Q: What does ωB97M-V/SMD//B3LYP-D4 give for the aqueous cleavage of the Si-O bond of Si(OH)3-OC(O)CH3 (a cluster model of deposited SiO2) by HF (3 further explicit waters, etchant at 1 mol/L, associative path) (remark: this method missed its lab check)?
A: The gas-phase electronic energy term in the Gibbs free energy barrier ΔG‡ at 25 °C is 1.4 kJ mol⁻¹, the continuum solvation contribution to the Gibbs energy of activation at 25 °C is -18.8 kJ mol⁻¹, the zero-point energy contribution to the Gibbs free energy of activation at 25 °C is 5.2 kJ mol⁻¹, the thermal enthalpy term in the activation free energy at 25 °C is -0.7 kJ mol⁻¹ and the entropic contribution (−TΔS‡) to the Gibbs free energy of activation at 25 °C is 51.9 kJ mol⁻¹.

Q: What does ωB97M-V/SMD//B3LYP-D4 give for the Si-N bond-breaking reaction in wet etching of silicon nitride (modeled as a Si(NH2)2F-N(SiH3)2 cluster) by aqueous OH⁻ with N(CH3)4⁺ (3 further explicit waters, etchant at 1 mol/L, its parts already together, associative path) (remark: this method missed its lab check; ωB97M-V's Si-N barriers are far below those from measured etch rates)?
A: The gas-phase electronic energy term in the Gibbs free energy barrier ΔG‡ at 25 °C is 83.8 kJ mol⁻¹, the continuum solvation contribution to the Gibbs energy of activation at 25 °C is -20.9 kJ mol⁻¹, the zero-point energy contribution to the Gibbs free energy of activation at 25 °C is -6.8 kJ mol⁻¹, the thermal enthalpy term in the activation free energy at 25 °C is 1.4 kJ mol⁻¹ and the entropic contribution (−TΔS‡) to the Gibbs free energy of activation at 25 °C is -3.4 kJ mol⁻¹.